Relaxed structures from a DFT study of C on Ga's site at the As core of the Lomer edge dislocation in GaAs (F-43m)

They can include metastable forms and reference structures, such as a clean host or a free molecule. Learned potentials proposed many of the starting structures, and made any amorphous part.

The defect in the dipole's cell (As280CGa279, charge -1), relaxed in r2SCAN:
560
Lattice="19.9079 -20.1493 -2.0116 19.9108 20.1493 1.9971 0 0 16.0337" pbc="T T T"
Ga 19.93 -17.998 -0.004
As 22.029 -16.565 -0.008
As 18.045 -16.515 -0.008
Ga 20.415 -12.254 -0.004
Ga 24.418 -12.283 -0.009
Ga 16.508 -12.158 0.006
As 26.503 -10.885 -0.014
As 18.5 -10.766 0.001
As 22.436 -10.816 -0.01
As 10.616 -10.661 0.009
Ga 8.635 -6.676 0.01
Ga 12.596 -6.675 0.008
Ga 16.49 -6.573 0.002
Ga 20.364 -6.478 -0.007
Ga 24.378 -6.468 -0.015
Ga 28.47 -6.377 -0.02
Ga 32.581 -6.377 -0.021
As 10.615 -5.359 0.007
As 6.729 -5.223 0.006
As 14.502 -5.223 0.004
As 18.349 -5.044 -0.004
As 22.316 -5.03 -0.011
As 26.357 -4.975 -0.02
As 34.693 -4.975 -0.022
As 30.525 -4.854 -0.023
Ga 9.399 -1.234 0.005
Ga 11.833 -1.235 0.005
Ga 5.549 -0.82 0.004
Ga 15.682 -0.819 -0.001
Ga 1.535 -0.741 0.002
Ga 19.697 -0.741 -0.005
Ga 23.736 -0.697 -0.014
Ga 37.315 -0.696 -0.019
Ga 27.833 -0.613 -0.028
Ga 33.218 -0.613 -0.03
Ga 12.512 -12.118 0.052
As 14.542 -10.779 0.053
Ga 28.9 2.779 1.895
Ga 32.151 2.78 1.895
As 19.546 -19.406 1.996
Ga 18.202 -15.091 1.998
Ga 22.217 -15.138 1.996
As 20.271 -13.68 1.996
As 24.321 -13.739 1.994
As 16.35 -13.534 2.002
Ga 14.61 -9.358 2.007
Ga 18.519 -9.365 1.999
Ga 22.448 -9.367 1.993
Ga 26.497 -9.392 1.989
Ga 30.525 -9.4 1.987
Ga 10.616 -9.331 2.026
As 8.607 -8.016 2.012
As 12.624 -8.015 2.01
As 16.56 -7.948 2
As 20.462 -7.904 1.996
As 24.46 -7.929 1.99
As 28.51 -7.875 1.986
Ga 10.616 -4.028 2.011
Ga 6.845 -3.861 2.009
Ga 14.387 -3.861 2.007
Ga 18.16 -3.629 2
Ga 22.134 -3.596 1.993
Ga 26.229 -3.513 1.982
Ga 34.822 -3.513 1.98
Ga 30.526 -3.353 1.979
As 8.791 -2.509 2.009
As 12.44 -2.51 2.009
As 5.119 -2.213 2.007
As 16.112 -2.212 2.002
As 20.049 -2.151 1.997
As 24.062 -2.118 1.99
As 36.989 -2.118 1.985
As 28.228 -2.017 1.979
As 32.823 -2.017 1.977
Ga 8.177 1.913 2.006
Ga 13.055 1.913 2.003
Ga 4.042 2.102 2.007
Ga 17.191 2.102 2
Ga 21.211 2.151 1.999
Ga 25.162 2.208 1.989
Ga 35.89 2.209 1.983
As 10.616 3.109 2.002
As 6.232 3.469 2.003
As 15 3.469 2
As 19.112 3.584 1.997
As 23.095 3.634 1.996
As 26.81 3.92 1.975
As 34.241 3.921 1.973
Ga 8.596 7.72 1.999
Ga 12.638 7.72 1.998
Ga 16.724 7.866 1.999
Ga 20.728 7.895 2
Ga 24.634 7.991 2.007
As 10.617 9.243 1.996
As 14.638 9.265 1.996
As 18.706 9.333 1.998
As 22.642 9.383 2.003
Ga 24.652 13.576 2.003
Ga 16.765 13.681 1.993
Ga 20.778 13.671 1.998
As 18.826 15.12 1.995
As 22.793 15.104 2
Ga 28.631 8.032 2.051
As 26.6 9.369 2.054
As 30.525 4.45 2.187
As 29.288 1.375 3.903
As 31.764 1.377 3.903
Ga 19.935 -18.001 3.999
As 22.031 -16.565 4
As 18.054 -16.514 4.002
Ga 20.425 -12.254 3.997
Ga 24.423 -12.284 3.996
Ga 16.523 -12.147 3.998
Ga 12.609 -11.979 4.011
As 26.506 -10.885 3.993
As 18.516 -10.762 4
As 22.442 -10.816 3.996
As 14.627 -10.681 4.02
As 10.615 -10.648 4.037
Ga 8.632 -6.675 4.016
Ga 12.599 -6.674 4.013
Ga 16.489 -6.575 4.005
Ga 20.365 -6.478 4
Ga 24.38 -6.465 3.993
Ga 28.471 -6.374 3.989
Ga 32.58 -6.374 3.988
As 10.615 -5.361 4.015
As 6.728 -5.222 4.013
As 14.503 -5.222 4.011
As 18.349 -5.045 4.002
As 22.317 -5.029 3.997
As 26.36 -4.969 3.989
As 34.691 -4.97 3.987
As 30.525 -4.849 3.986
Ga 9.398 -1.235 4.013
Ga 11.834 -1.236 4.013
Ga 5.548 -0.821 4.011
Ga 15.682 -0.82 4.006
Ga 1.533 -0.743 4.008
Ga 19.698 -0.743 4.002
Ga 23.741 -0.695 3.994
Ga 37.31 -0.694 3.989
Ga 27.846 -0.594 3.98
Ga 33.206 -0.593 3.978
As 7.747 0.53 4.01
As 13.484 0.531 4.007
As 3.671 0.695 4.01
As 17.56 0.695 4.003
As 21.594 0.743 3.999
As 25.636 0.816 3.992
As 35.416 0.817 3.986
Ga 10.616 4.635 4.005
Ga 6.387 4.913 4.007
Ga 14.846 4.912 4.003
Ga 18.924 5.011 4.001
Ga 22.94 5.057 4.002
Ga 26.846 5.285 3.986
Ga 34.207 5.286 3.983
As 8.574 6.214 4.003
As 12.659 6.213 4.002
As 16.82 6.41 4.002
As 20.871 6.469 4.001
As 24.792 6.615 4.003
Ga 14.645 10.757 3.999
Ga 18.695 10.781 4
Ga 22.624 10.784 4.002
Ga 26.532 10.79 4.008
As 16.682 12.22 3.999
As 20.68 12.245 4.001
As 24.582 12.201 4
As 12.632 12.274 3.997
Ga 22.983 16.52 4.004
Ga 19.009 16.553 4
As 21.093 17.998 4.001
As 28.833 6.707 4.124
As 32.219 6.707 4.122
C 30.527 6.089 4.837
Ga 28.84 2.782 5.86
Ga 32.212 2.783 5.861
As 30.526 4.501 5.895
As 19.549 -19.406 6.004
Ga 18.278 -15.096 6.005
Ga 22.249 -15.141 6.004
As 20.319 -13.674 6.004
As 24.34 -13.737 6.002
As 16.467 -13.518 6.006
Ga 18.52 -9.366 6.005
Ga 22.449 -9.368 6
Ga 26.499 -9.393 5.997
Ga 30.525 -9.401 5.995
Ga 10.615 -9.311 6.029
Ga 14.62 -9.335 6.022
As 8.603 -8.005 6.027
As 12.628 -8.004 6.025
As 16.572 -7.934 6.016
As 20.464 -7.904 6.003
As 24.461 -7.93 5.996
As 28.511 -7.875 5.993
Ga 10.615 -4.03 6.019
Ga 6.844 -3.862 6.018
Ga 14.388 -3.862 6.016
Ga 18.16 -3.63 6.007
Ga 22.135 -3.596 6.001
Ga 26.233 -3.506 5.992
Ga 34.818 -3.507 5.99
Ga 30.526 -3.348 5.988
As 8.791 -2.511 6.017
As 12.44 -2.512 6.018
As 5.118 -2.214 6.015
As 16.113 -2.213 6.01
As 20.05 -2.152 6.005
As 24.063 -2.117 5.998
As 36.987 -2.116 5.993
As 28.234 -2.004 5.986
As 32.817 -2.004 5.983
Ga 8.178 1.912 6.014
Ga 13.054 1.912 6.01
Ga 4.043 2.1 6.013
Ga 17.189 2.101 6.006
Ga 21.205 2.148 6.002
Ga 25.147 2.204 5.995
Ga 35.906 2.205 5.99
As 10.616 3.108 6.01
As 6.233 3.469 6.011
As 14.999 3.468 6.008
As 19.109 3.584 6.006
As 23.086 3.634 6.006
As 26.775 3.938 5.999
As 34.277 3.939 5.997
Ga 8.597 7.719 6.006
Ga 12.637 7.719 6.005
Ga 16.719 7.865 6.004
Ga 20.718 7.895 6.002
Ga 24.618 8.001 5.999
Ga 28.532 8.17 6.01
As 10.617 9.242 6.003
As 14.636 9.264 6.003
As 18.699 9.332 6.003
As 22.626 9.387 6.002
As 26.514 9.468 6.021
Ga 24.653 13.575 6.006
Ga 16.763 13.684 6.002
Ga 20.777 13.67 6.005
As 18.825 15.12 6.003
As 22.793 15.104 6.006
As 29.287 1.444 7.901
As 31.766 1.445 7.901
Ga 19.943 -18.004 8.009
As 22.038 -16.565 8.009
As 18.068 -16.512 8.01
Ga 24.428 -12.283 8.005
Ga 20.434 -12.25 8.008
Ga 16.538 -12.143 8.012
Ga 12.63 -11.974 8.029
As 26.509 -10.884 8.002
As 18.526 -10.755 8.013
As 22.449 -10.812 8.006
As 10.615 -10.664 8.026
As 14.636 -10.673 8.03
Ga 8.63 -6.669 8.031
Ga 12.601 -6.668 8.029
Ga 16.495 -6.567 8.023
Ga 20.366 -6.479 8.008
Ga 24.38 -6.466 8
Ga 28.471 -6.375 7.996
Ga 32.579 -6.375 7.995
As 10.615 -5.359 8.027
As 6.725 -5.218 8.025
As 14.506 -5.219 8.024
As 18.354 -5.041 8.015
As 22.318 -5.03 8.005
As 26.36 -4.972 7.992
As 34.691 -4.972 7.99
As 30.525 -4.85 7.991
Ga 9.398 -1.238 8.022
Ga 11.834 -1.239 8.023
Ga 5.548 -0.822 8.02
Ga 15.682 -0.821 8.015
Ga 1.535 -0.746 8.018
Ga 19.696 -0.746 8.011
Ga 23.737 -0.696 8.002
Ga 37.313 -0.696 7.998
Ga 27.85 -0.559 7.969
Ga 33.201 -0.559 7.967
As 7.748 0.529 8.019
As 13.483 0.529 8.015
As 3.672 0.695 8.018
As 17.559 0.696 8.011
As 21.591 0.743 8.007
As 25.629 0.822 8.001
As 35.423 0.823 7.995
Ga 10.616 4.634 8.013
Ga 6.398 4.912 8.015
Ga 14.835 4.911 8.012
Ga 18.893 5.009 8.01
Ga 22.864 5.052 8.009
Ga 26.7 5.321 8.004
Ga 34.352 5.321 8.001
Ga 30.526 5.575 8.023
As 8.579 6.214 8.011
As 12.653 6.214 8.01
As 16.8 6.412 8.01
As 20.822 6.475 8.009
As 24.674 6.631 8.008
As 28.528 6.854 8.025
As 32.524 6.854 8.023
Ga 14.644 10.756 8.006
Ga 18.693 10.78 8.007
Ga 22.622 10.783 8.007
Ga 26.522 10.813 8.023
As 16.681 12.219 8.005
As 20.678 12.245 8.008
As 24.57 12.216 8.017
As 12.631 12.274 8.004
Ga 22.982 16.519 8.011
Ga 19.007 16.553 8.007
As 21.093 17.997 8.009
As 19.551 -19.406 10.013
Ga 18.284 -15.096 10.015
Ga 22.252 -15.14 10.013
As 20.323 -13.673 10.013
As 24.343 -13.736 10.011
As 16.47 -13.519 10.016
Ga 18.525 -9.363 10.019
Ga 22.452 -9.366 10.01
Ga 26.5 -9.392 10.006
Ga 30.525 -9.401 10.003
Ga 10.616 -9.33 10.032
Ga 14.622 -9.338 10.041
As 8.606 -8.014 10.032
As 12.624 -8.013 10.03
As 16.573 -7.936 10.03
As 20.467 -7.901 10.014
As 24.463 -7.928 10.005
As 28.511 -7.874 10.001
Ga 10.616 -4.031 10.033
Ga 6.842 -3.862 10.03
Ga 14.39 -3.862 10.029
Ga 18.158 -3.635 10.025
Ga 22.133 -3.598 10.01
Ga 26.233 -3.505 9.989
Ga 34.818 -3.505 9.987
Ga 30.526 -3.347 9.991
As 8.791 -2.512 10.028
As 12.44 -2.513 10.029
As 5.118 -2.213 10.027
As 16.114 -2.212 10.021
As 20.047 -2.155 10.018
As 24.061 -2.118 10.005
As 36.99 -2.118 10
As 28.235 -1.999 9.97
As 32.817 -1.999 9.969
Ga 8.18 1.911 10.022
Ga 13.052 1.912 10.018
Ga 4.048 2.099 10.022
Ga 17.184 2.099 10.015
Ga 21.198 2.145 10.012
Ga 25.138 2.21 10.007
Ga 35.914 2.211 10.002
Ga 28.795 2.691 9.966
Ga 32.257 2.692 9.965
As 10.616 3.108 10.018
As 6.237 3.469 10.02
As 14.995 3.468 10.017
As 19.102 3.584 10.015
As 23.073 3.636 10.014
As 26.773 3.94 10.003
As 34.279 3.941 10.001
As 30.526 4.284 10.023
Ga 8.599 7.719 10.015
Ga 12.635 7.719 10.014
Ga 16.714 7.866 10.013
Ga 20.708 7.899 10.013
Ga 24.603 8.006 10.014
Ga 28.512 8.175 10.028
As 10.617 9.243 10.012
As 14.632 9.265 10.011
As 18.692 9.336 10.013
As 22.615 9.395 10.015
As 26.505 9.475 10.031
Ga 24.647 13.582 10.024
Ga 16.763 13.682 10.008
Ga 20.775 13.67 10.013
As 18.824 15.12 10.011
As 22.788 15.108 10.019
Ga 19.942 -18.003 12.018
As 22.038 -16.564 12.017
As 18.066 -16.514 12.017
Ga 20.432 -12.25 12.019
Ga 24.427 -12.283 12.015
Ga 16.536 -12.145 12.024
Ga 12.619 -11.996 12.046
As 26.508 -10.884 12.011
As 18.524 -10.756 12.022
As 22.448 -10.813 12.015
As 10.615 -10.673 12.031
As 14.624 -10.689 12.044
Ga 8.631 -6.679 12.039
Ga 12.6 -6.678 12.037
Ga 16.482 -6.588 12.048
Ga 20.363 -6.48 12.021
Ga 24.38 -6.464 12.007
Ga 28.47 -6.375 12.004
Ga 32.581 -6.375 12.003
As 10.615 -5.366 12.037
As 6.728 -5.224 12.035
As 14.503 -5.224 12.033
As 18.342 -5.054 12.032
As 22.315 -5.031 12.015
As 26.36 -4.968 11.997
As 34.69 -4.968 11.995
As 30.525 -4.851 11.996
Ga 9.398 -1.235 12.03
Ga 11.833 -1.235 12.03
Ga 5.55 -0.82 12.03
Ga 15.681 -0.82 12.025
Ga 1.536 -0.744 12.027
Ga 19.695 -0.744 12.02
Ga 23.735 -0.698 12.011
Ga 37.316 -0.698 12.006
Ga 27.827 -0.627 11.992
Ga 33.225 -0.626 11.99
As 7.748 0.531 12.027
As 13.483 0.532 12.024
As 3.674 0.696 12.027
As 17.558 0.696 12.021
As 21.589 0.743 12.016
As 25.629 0.815 12.008
As 35.423 0.817 12.002
As 29.282 1.334 11.954
As 31.77 1.335 11.954
Ga 10.617 4.634 12.021
Ga 6.399 4.912 12.023
Ga 14.834 4.911 12.02
Ga 18.89 5.009 12.019
Ga 22.858 5.053 12.019
Ga 26.687 5.303 12.015
Ga 34.365 5.304 12.013
Ga 30.526 5.581 12.02
As 8.58 6.214 12.02
As 12.653 6.214 12.019
As 16.798 6.412 12.018
As 20.819 6.476 12.018
As 24.671 6.63 12.017
As 28.519 6.841 12.027
As 32.534 6.841 12.025
Ga 14.643 10.757 12.015
Ga 18.69 10.782 12.017
Ga 22.617 10.787 12.021
Ga 26.52 10.811 12.042
As 16.679 12.221 12.014
As 20.674 12.248 12.019
As 24.569 12.214 12.031
As 12.631 12.275 12.012
Ga 22.984 16.514 12.029
Ga 19.01 16.551 12.017
As 21.096 17.994 12.022
As 19.548 -19.403 14.023
Ga 18.275 -15.098 14.023
Ga 22.247 -15.14 14.022
As 20.316 -13.675 14.022
As 24.339 -13.737 14.02
As 16.463 -13.522 14.024
Ga 18.513 -9.37 14.032
Ga 22.445 -9.368 14.02
Ga 26.496 -9.393 14.015
Ga 30.525 -9.4 14.012
Ga 10.616 -9.335 14.034
As 8.609 -8.021 14.043
As 12.622 -8.02 14.041
As 20.456 -7.906 14.025
As 24.459 -7.928 14.013
As 28.51 -7.875 14.01
Ga 10.616 -4.028 14.037
Ga 6.845 -3.861 14.037
Ga 14.387 -3.861 14.035
Ga 18.16 -3.628 14.028
Ga 22.133 -3.596 14.018
Ga 26.226 -3.519 14.007
Ga 34.825 -3.52 14.005
Ga 30.526 -3.361 14.003
As 8.792 -2.508 14.034
As 12.44 -2.51 14.035
As 5.119 -2.213 14.034
As 16.112 -2.212 14.029
As 20.049 -2.15 14.024
As 24.061 -2.119 14.015
As 36.989 -2.119 14.01
As 28.226 -2.025 14.002
As 32.825 -2.025 14
Ga 8.18 1.912 14.031
Ga 13.052 1.913 14.028
Ga 4.048 2.1 14.031
Ga 17.185 2.101 14.025
Ga 21.199 2.146 14.022
Ga 25.141 2.206 14.015
Ga 35.911 2.207 14.009
Ga 28.796 2.664 13.964
Ga 32.256 2.664 13.964
As 10.616 3.109 14.027
As 6.236 3.47 14.028
As 14.996 3.469 14.025
As 19.103 3.585 14.023
As 23.075 3.635 14.021
As 26.779 3.931 14.015
As 34.272 3.931 14.012
As 30.526 4.255 13.988
Ga 8.598 7.72 14.024
Ga 12.635 7.72 14.023
Ga 16.715 7.866 14.023
Ga 20.71 7.899 14.024
Ga 24.606 8.003 14.025
Ga 28.523 8.153 14.045
As 10.617 9.243 14.02
As 14.633 9.266 14.02
As 18.694 9.336 14.022
As 22.618 9.393 14.024
As 26.517 9.459 14.045
Ga 24.66 13.562 14.049
Ga 16.763 13.684 14.016
Ga 20.779 13.669 14.026
As 18.827 15.119 14.021
As 22.799 15.096 14.036
Ga 14.583 -9.396 14.084
As 16.539 -7.974 14.053
As 7.748 0.532 16.036
As 13.483 0.532 16.032
As 3.672 0.697 16.036
As 17.559 0.697 16.029
As 21.592 0.746 16.027
As 25.631 0.813 16.016
As 35.421 0.814 16.01
As 29.29 1.344 15.97
As 31.762 1.345 15.97
Ga 10.616 4.635 16.031
Ga 6.397 4.913 16.032
Ga 14.836 4.912 16.029
Ga 18.895 5.01 16.028
Ga 22.867 5.05 16.027
Ga 26.7 5.31 16.025
Ga 34.352 5.311 16.023
As 8.579 6.215 16.029
As 12.654 6.214 16.028
As 16.802 6.412 16.027
As 20.826 6.474 16.027
As 24.678 6.627 16.025
As 28.572 6.791 16.02
As 32.48 6.791 16.017
Ga 14.646 10.757 16.024
Ga 18.697 10.781 16.027
Ga 22.629 10.78 16.035
As 16.683 12.221 16.022
As 20.685 12.242 16.03
As 12.632 12.274 16.02
Ga 22.982 16.521 16.032
Ga 19.01 16.553 16.025
As 21.093 17.999 16.028
Ga 30.526 5.415 16.067
Ga 26.559 10.753 16.085
As 24.603 12.176 16.054
